Simulation summary

AgF<sub>6</sub>NaPb (space group P4<sub>2</sub>nm) by DFT (r2SCAN) -> field gradient Vzz (Na) 0.46 ×10²¹ V/m², field gradient's asymmetry (Na) 0.90, quadrupole coupling size (Na) 1.15 MHz, highest NQR line (Na) 0.645 MHz, field gradient Vzz (Ag) 2.33 ×10²¹ V/m², field gradient's asymmetry (Ag) 0.54
As<sub>4</sub>Mg<sub>2</sub>Ra<sub>3</sub> (space group C2/m) by r²SCAN+rVV10 -> field gradient Vzz (Mg) 0.79 ×10²¹ V/m², field gradient's asymmetry (Mg) 0.82, quadrupole coupling size (Mg) 3.80 MHz, highest NQR line (Mg) 1.04 MHz
C12H13ClN2O (space group Pmn21) by r²SCAN+rVV10 -> field gradient Vzz (O) -13.8 ×10²¹ V/m², field gradient's asymmetry (O) 0.42, quadrupole coupling size (O) 8.57 MHz, highest NQR line (O) 2.49 MHz, field gradient Vzz (Cl) 3.38 ×10²¹ V/m², field gradient's asymmetry (Cl) 0.14
Pd<sub>2</sub>Pt<sub>9</sub>Sb (space group P4/mmm) by DFT (r2SCAN) -> field gradient Vzz (Pd) -1.43 ×10²¹ V/m², field gradient's asymmetry (Pd) 0.00, quadrupole coupling size (Pd) 22.8 MHz, highest NQR line (Pd) 6.83 MHz, field gradient Vzz (Sb) -2.37 ×10²¹ V/m², field gradient's asymmetry (Sb) 0.00
ScZr4Zn (space group C2/c) by DFT (r2SCAN) -> field gradient Vzz (Sc) -3.47 ×10²¹ V/m², field gradient's asymmetry (Sc) 0.59, quadrupole coupling size (Sc) 18.5 MHz, highest NQR line (Sc) 3.81 MHz, field gradient Vzz (Zn) -4.64 ×10²¹ V/m², field gradient's asymmetry (Zn) 0.83
Ru<sub>4</sub>Sc<sub>3</sub>Ta (space group I4/mmm) by DFT (r2SCAN) -> field gradient Vzz (Ta) -1.34 ×10²¹ V/m², field gradient's asymmetry (Ta) 0.00, quadrupole coupling size (Ta) 103 MHz, highest NQR line (Ta) 22.0 MHz, field gradient Vzz (Ru) -0.57 ×10²¹ V/m², field gradient's asymmetry (Ru) 0.39
AgBiCdF<sub>6</sub> (space group P-6) by DFT (r2SCAN) -> field gradient Vzz (Cd) -4.72 ×10²¹ V/m², field gradient's asymmetry (Cd) 0.00
BiZn<sub>2</sub>Zr<sub>5</sub> (space group I4/mcm) by DFT (r2SCAN) -> field gradient Vzz (Zn) 2.25 ×10²¹ V/m², field gradient's asymmetry (Zn) 0.74, quadrupole coupling size (Zn) 6.63 MHz, highest NQR line (Zn) 1.83 MHz, field gradient Vzz (Bi) 11.9 ×10²¹ V/m², field gradient's asymmetry (Bi) 0.00